{"compound": "hafnium zirconium vanadium germanide (HfZrV6Ge4)", "space_group": "Amm2", "system": "biaxial ε∥ = +2.4%, (001) plane", "method": "r2SCAN meta-GGA", "d_max from V to its first coordination shell [Å]": 3.406, "relative change in the (001) interplanar spacing [%]": -1.516}
{"compound": "Mo3VS2Se6", "space_group": "Pm", "system": "biaxial ε∥ = -2.4%, (001) plane", "method": "r²SCAN+D3(BJ)", "d_max from V to its first coordination shell [Å]": 2.454, "relative change in the (001) interplanar spacing [%]": 1.096}
{"compound": "titanium vanadium ruthenium silicide (Ti3VRu2Si4)", "space_group": "Amm2", "method": "r2SCAN meta-GGA", "d_max from V to its first coordination shell [Å]": 3.225}
{"compound": "V11Co", "space_group": "Immm", "system": "-2.4% uniaxial strain along [001]", "method": "r2SCAN meta-GGA", "d_max from V to its first coordination shell [Å]": 2.633, "average lateral strain [%]": 1.000}
{"compound": "BaVAs2O8", "space_group": "C2/m", "system": "biaxial ε∥ = +1%, (001) plane", "method": "r2SCAN meta-GGA", "d_max from V to its first coordination shell [Å]": 1.956, "relative change in the (001) interplanar spacing [%]": -0.548}
{"compound": "vanadium titanium silicide (V2Ti3Si4)", "space_group": "P2_1/c", "system": "biaxial ε∥ = +0.75%, (001) plane", "method": "r2SCAN meta-GGA", "d_max from V to its first coordination shell [Å]": 2.699, "relative change in the (001) interplanar spacing [%]": -0.346}
{"compound": "V8CrMo3 intermetallic", "space_group": "C2/m", "system": "biaxial ε∥ = +1.5%, (100) plane", "method": "r2SCAN meta-GGA", "d_max from V to its first coordination shell [Å]": 3.112, "relative change in the (100) interplanar spacing [%]": -1.701}
{"compound": "Ca3V2O8", "space_group": "C2/m", "system": "-1.5% uniaxial strain along [010]", "method": "r2SCAN meta-GGA", "d_max from V to its first coordination shell [Å]": 1.734, "average lateral strain [%]": 0.420}
{"compound": "WV2MoSe8", "space_group": "Cm", "system": "-2.4% biaxial strain in the (100) plane", "method": "r²SCAN+D3(BJ)", "d_max from V to its first coordination shell [Å]": 2.474, "relative change in the (100) interplanar spacing [%]": 1.502}
{"compound": "Ag2VPO6", "space_group": "C2/m", "system": "biaxial ε∥ = +2%, (100) plane", "method": "HSE06 hybrid DFT", "d_max from V to its first coordination shell [Å]": 1.674, "relative change in the (100) interplanar spacing [%]": -1.199}
{"compound": "Ta5VCo10 intermetallic", "space_group": "Immm", "system": "biaxial ε∥ = -1.5%, (001) plane", "method": "DFT (PBEsol)", "d_max from V to its first coordination shell [Å]": 2.555, "relative change in the (001) interplanar spacing [%]": 1.639}
{"compound": "vanadium iron sulfide (VFe5S8)", "space_group": "Pm", "system": "external pressure of 5 GPa", "method": "r2SCAN meta-GGA", "d_max from V to its first coordination shell [Å]": 2.343, "volume change [%]": -5.962}
{"compound": "PrVOSe2", "space_group": "C2/m", "system": "-1.5% biaxial strain in the (001) plane", "method": "DFT (PBEsol)", "d_max from V to its first coordination shell [Å]": 2.544, "relative change in the (001) interplanar spacing [%]": 1.107}
{"compound": "vanadium telluride (VTe3)", "space_group": "Cmcm", "system": "external pressure of 1 GPa", "method": "r²SCAN+D3(BJ)", "d_max from V to its first coordination shell [Å]": 2.900, "volume change [%]": -2.261}
{"compound": "copper vanadium oxide (CuV2O6)", "space_group": "P-1", "system": "biaxial ε∥ = -0.8%, (001) plane", "method": "HSE06 hybrid DFT", "d_max from V to its first coordination shell [Å]": 1.987, "relative change in the (001) interplanar spacing [%]": 0.425}
{"compound": "titanium vanadium germanide (TiVGe2)", "space_group": "Pmm2", "system": "biaxial ε∥ = -1.5%, (100) plane", "method": "r2SCAN meta-GGA", "d_max from V to its first coordination shell [Å]": 2.996, "relative change in the (100) interplanar spacing [%]": 2.521}
{"compound": "V4Pd intermetallic", "space_group": "Fmmm", "system": "external pressure of 8 GPa", "method": "r2SCAN meta-GGA", "d_max from V to its first coordination shell [Å]": 3.056, "volume change [%]": -3.651}
{"compound": "Mo2WVSe5Te3", "space_group": "Pm", "system": "external pressure of 6 GPa", "method": "r²SCAN+D3(BJ)", "d_max from V to its first coordination shell [Å]": 2.633, "volume change [%]": -9.942}
{"compound": "VFeRhPt", "space_group": "Pmmm", "system": "at 12 GPa", "method": "DFT (PBEsol)", "remark": "doubtful", "d_max from V to its first coordination shell [Å]": 2.627, "volume change [%]": -4.439}
{"compound": "vanadium selenide (V3Se4)", "space_group": "P-1", "method": "DFT (PBEsol)", "d_max from V to its first coordination shell [Å]": 2.794}
{"compound": "MgV2O5", "space_group": "Cmcm", "method": "r2SCAN meta-GGA", "d_max from V to its first coordination shell [Å]": 1.633}
{"compound": "NbV2Ge6", "space_group": "C222", "system": "-0.75% biaxial strain in the (010) plane", "method": "r2SCAN meta-GGA", "d_max from V to its first coordination shell [Å]": 2.825, "relative change in the (010) interplanar spacing [%]": 0.360}
{"compound": "vanadium oxide (VO2)", "space_group": "Cmcm", "system": "biaxial ε∥ = +1.5%, (001) plane", "method": "r2SCAN meta-GGA", "d_max from V to its first coordination shell [Å]": 2.014}
{"compound": "vanadium sulfide (V2S5)", "space_group": "P2_1/m", "system": "-0.5% uniaxial strain parallel to [010]", "method": "r²SCAN+D3(BJ)", "d_max from V to its first coordination shell [Å]": 2.623}
{"compound": "α-Zn2V2O7", "system": "external pressure of 1.5 GPa", "method": "r2SCAN meta-GGA", "d_max from V to its first coordination shell [Å]": 1.766, "volume change [%]": -3.172}
{"compound": "calcium vanadium chromium boride (CaVCrB6)", "space_group": "Imm2", "system": "biaxial ε∥ = -0.8%, (001) plane", "method": "r2SCAN meta-GGA", "d_max from V to its first coordination shell [Å]": 2.213, "relative change in the (001) interplanar spacing [%]": 0.429}
{"compound": "VW2Si6", "space_group": "Immm", "system": "+1.6% uniaxial strain along [100]", "method": "r2SCAN meta-GGA", "d_max from V to its first coordination shell [Å]": 2.572, "average lateral strain [%]": -0.416}
{"compound": "VPd4Au3 intermetallic", "space_group": "Fmmm", "system": "biaxial ε∥ = -3%, (001) plane", "method": "r2SCAN meta-GGA", "d_max from V to its first coordination shell [Å]": 2.761}
{"compound": "V2MoO8", "space_group": "Cmm2", "system": "+2% biaxial strain in the (010) plane", "method": "r2SCAN meta-GGA", "d_max from V to its first coordination shell [Å]": 1.973, "relative change in the (010) interplanar spacing [%]": -1.109}
{"compound": "V5Ir intermetallic", "space_group": "Cmmm", "system": "biaxial ε∥ = +1.5%, (100) plane", "method": "r2SCAN meta-GGA", "d_max from V to its first coordination shell [Å]": 3.021, "relative change in the (100) interplanar spacing [%]": -1.738}